Calculated properties

[PBEsol ΔSCF on r2SCAN+rVV10 geometries] amorphous HfO2 with 6.7 F per nm², surface Hf atom (bonded to 3 O and 3 F, and to As of the adsorbate; 2.7 Å below the adsorbate-free surface's top heavy atom) beside intact adsorbed AsH3, coverage 0.84 per nm² (remark: its lab check passed, but had no case like this; one small patch, and a learned potential made the glass; the surface is metastable, as it has a lower form; a bond of the surface opens; less sure for a transition metal in a compound): binding energy offset of the hafnium 4f7/2 photoemission peak from the substrate's own peak = 0.58 eV